First-principles data

- magnesium metavanadate (MgV₂O₆) [C2/m, No. 12]: HSE06 theoretical band-gap energy 4.13 eV
- CsKS [Pnma, No. 62]: PBEsol theoretical band-gap energy 2.48 eV